{"formula": "Ca2Au", "sg": "Cmce", "case": "-0.5% uniaxial strain along [100]", "xc": "BLYP", "DOS near EF (about ±0.2 eV) [states/eV per atom]": 0.833}
{"formula": "Ca2CuZn", "sg": "R3m", "xc": "r2SCAN+D3(BJ)", "DOS near EF (about ±0.2 eV) [states/eV per atom]": 0.632, "average Fermi velocity [10⁵ m/s]": 5.476, "VRH shear modulus G [GPa]": 10.79, "Hill-averaged Young's modulus [GPa]": 28.97, "elastic stiffness constant C11 [GPa]": 59.63, "elastic stiffness constant C12 [GPa]": 34.88}
{"formula": "CrC", "sg": "Fm-3m", "xc": "optB88-vdW", "DOS near EF (about ±0.2 eV) [states/eV per atom]": 0.956, "average Fermi velocity [10⁵ m/s]": 2.505, "DOS spin polarization near EF [%]": 54.97, "highest spin moment of any atom [Bohr magnetons]": 1.557}
{"formula": "La2NiP2", "sg": "I4/mmm", "xc": "r2SCAN+rVV10", "DOS near EF (about ±0.2 eV) [states/eV per atom]": 0.260}
{"formula": "TaPd2", "sg": "Immm", "case": "under uniaxial strain of -2.25% in the [001] direction", "xc": "r2SCAN+SOC", "DOS near EF (about ±0.2 eV) [states/eV per atom]": 0.564, "average Fermi velocity [10⁵ m/s]": 5.319, "E(ε) − E(0) [meV/atom]": 6.378, "uniaxial stress (+ tensile, − compressive) [GPa]": -6.088}
{"formula": "Pd4Se", "sg": "P-421c", "case": "(001) in-plane biaxial strain of -3%, no out-of-plane cell relaxation", "xc": "r2SCAN", "DOS near EF (about ±0.2 eV) [states/eV per atom]": 0.422, "E(ε) − E(0) [meV/atom]": 31.68, "mean biaxial stress (tension positive) [GPa]": -11.64}
{"formula": "V4Au", "sg": "I4/m", "case": "keeping the Ta4Au lattice", "xc": "HSE06", "DOS near EF (about ±0.2 eV) [states/eV per atom]": 0.796}
{"formula": "Y4C2SbAs", "sg": "P-6m2", "xc": "HSE06", "DOS near EF (about ±0.2 eV) [states/eV per atom]": 0.239}
{"formula": "Co2NiAl3", "sg": "C2/m", "case": "biaxially strained by -4.5% in the (001) plane", "xc": "r2SCAN", "DOS near EF (about ±0.2 eV) [states/eV per atom]": 0.410, "E(ε) − E(0) [meV/atom]": 45.92, "mean biaxial stress (tension positive) [GPa]": -14.44}
{"formula": "VWS2Te2", "sg": "P3m1", "xc": "vdW-DF2", "DOS near EF (about ±0.2 eV) [states/eV per atom]": 0.440, "DOS spin polarization near EF [%]": -47.60, "highest spin moment of any atom [Bohr magnetons]": 0.838}
{"formula": "La2Sc2Sn2N", "sg": "I4/mmm", "case": "on the lattice of La2Sc2Ge2N", "xc": "PBEsol", "DOS near EF (about ±0.2 eV) [states/eV per atom]": 0.759}
{"formula": "Ga2NSb", "sg": "Pmc21", "case": "under uniaxial strain of +2.4% in the [100] direction", "xc": "HSE06", "DOS near EF (about ±0.2 eV) [states/eV per atom]": 0.111, "E(ε) − E(0) [meV/atom]": 2.956, "uniaxial stress (+ tensile, − compressive) [GPa]": 2.308}
{"formula": "ScRuNiZn", "sg": "Pmmm", "xc": "optPBE-vdW", "DOS near EF (about ±0.2 eV) [states/eV per atom]": 0.508, "average Fermi velocity [10⁵ m/s]": 4.096}
{"formula": "T′-La2CuO4", "sg": "I4/mmm", "case": "(001) in-plane biaxial strain of +2%, no out-of-plane cell relaxation", "xc": "r2SCAN", "DOS near EF (about ±0.2 eV) [states/eV per atom]": 0.114, "E(ε) − E(0) [meV/atom]": 12.81, "mean biaxial stress (tension positive) [GPa]": 6.838}
{"formula": "tetrataenite (NiFe)", "case": "under uniaxial strain of -1.5% in the [100] direction", "measured": "unstrained Fe0.5Ni0.5 (alloy, Fm-3m): ordered moment = 2.6 μB (for Fe, neutron diffraction and magnetometry)", "xc": "r2SCAN+SOC", "DOS near EF (about ±0.2 eV) [states/eV per atom]": 0.609, "highest spin moment of any atom [Bohr magnetons]": 2.901, "highest atom-resolved orbital moment mL in absolute value [Bohr magnetons]": 0.046}
{"formula": "BaNi3", "sg": "R-3m", "case": "under uniaxial strain of -1% in the [0001] direction", "xc": "OFR2", "DOS near EF (about ±0.2 eV) [states/eV per atom]": 0.864, "average Fermi velocity [10⁵ m/s]": 2.925, "E(ε) − E(0) [meV/atom]": 1.015, "uniaxial stress (+ tensile, − compressive) [GPa]": -1.297}